First-principles data

[DD-PBE0 on HSE06 geometries] β-gallia (C2/m, no. 12), (Be_Ga–Ge_Ga) defect complex, charge +1, spin 1/2, on the Ga site with 4 O at a mean 1.84 Å and the Ga site with 4 O at a mean 1.84 Å, about C1 symmetry, nucleus: Ga with 6 O at 1.91 to 2.09 Å, 2.09 Å from the atom with the most spin: e²qQ/h for ⁶⁹Ga = -19.5 MHz, spin-up minus spin-down electron count in the atom's Voronoi cell = -0.007 electrons
[DD-PBE0 on HSE06 geometries] wurtzite gallium mononitride (P63mc, no. 186), (In_Ga–V_Ga) defect complex, charge 0, spin 3/2, about Cs symmetry, nucleus: Ga with 4 N at 1.92 to 1.94 Å, 1.94 Å from the atom with the most spin, mean of 2 alike: e²qQ/h for ⁶⁹Ga = 12.1 MHz, spin-up minus spin-down electron count in the atom's Voronoi cell = -0.004 electrons